First-principles data

With RPBE on rescaled rev-vdW-DF2 geometries, we obtain for one Ag atom replacing one Al atom 1.1 Å under the Al-terminated (110) face of Al3Ti (remark: the same calculation in rev-vdW-DF2 missed its lab check on pure metals) a substitution energy (Ag taken from solid Ag, Al returned to solid Al) of 0.98 eV and a segregation energy (from the like site 4.0 Å deep, negative if this site is favored) of -0.44 eV.